According to rev-vdW-DF2, the band of the bend of OH bonded to Hf and Si (one mode per cell) at the reacting site after the step O-HfCl3* + H2 → O-HfHCl2* + HCl (earlier: HfCl4 binds at O-H and loses Cl as HCl) on Q³ α-cristobalite SiO$_2$(101) surface (4.9 SiOH nm⁻²) (supercell cross-section 1.6 nm²) (remark: such values missed their lab check in r2SCAN+rVV10; the product may have lower forms) has a harmonic wavenumber of 1086 cm-1.